Simulation summary

compound & system & functional & remark & A$_{iso}$(⁶⁹Ga) [MHz] & b(⁶⁹Ga) (axial hf term, A∥ = a + 2b) [MHz] \\
\hline
wurtzite gallium(III) nitride & cobalt-on-gallium substitution, charge +1, spin 5/2, about C3v symmetry, nucleus: Ga with 4 N at 1.94 to 1.99 Å, 3.2 Å from the atom with the most spin, mean of 3 alike & r2SCAN on HSE06 geometries & the isotropic part lacks core polarization; in a test radical the isotropic part was over 25% off the all-electron value & -1.57 & 1.60 \\